compound & space group & case & method & result & experimental value \\
\hline
hexagonal WC & P-6m2 & no spin & r2SCAN & energy of formation -0.18 eV per atom & WC (P-6m2): formation enthalpy = -38 kJ/mol (298 K) \\
Ba2AuN & R-3m & - & r2SCAN & theoretical band gap 0.76 eV & - \\
Rb$_3$Na$_2$H$_5$ & Immm & - & r2SCAN & density 2.54 g/cm³; energy above competing phases 26 meV/atom; cohesive energy 1.85 eV/atom & - \\
Li2Hg3O3 & Cm & - & HSE06 & theoretical least direct gap 3.07 eV & - \\
Be$_4$Te$_3$Se & P$\bar{4}$m2 & - & r2SCAN & net moment 0.00 μB per atom & - \\
NiSiP$_4$ & P2$_1$/c & - & r2SCAN & energy of formation -0.29 eV per atom & - \\
scandium zirconate (Sc$_4$Zr$_3$O$_{12}$) & R3 & - & r2SCAN & volume 11.7 Å³ per atom & - \\
CePt$_2$ & Fd$\bar{3}$m & - & PBE & density 15.02 g/cm³; energy above competing phases 35 meV/atom; cohesive energy 6.15 eV/atom; states at Fermi level 2.13 per eV per atom & - \\
NaCuZnTe2 & I-4m2 & - & r2SCAN & volume 25.4 Å³ per atom & - \\
Ra$_2$HgBr$_6$ & Fm$\bar{3}$m & - & r2SCAN+rVV10 & density 6.44 g/cm³; energy above competing phases 95 meV/atom; cohesive energy 3.20 eV/atom & - \\
MnRuO4 & P-421m & - & r2SCAN+U & volume 10.2 Å³ per atom & - \\
Pb$_2$ZnF$_6$ & R$\bar{3}$ & - & r2SCAN & net moment 0.00 μB per atom & - \\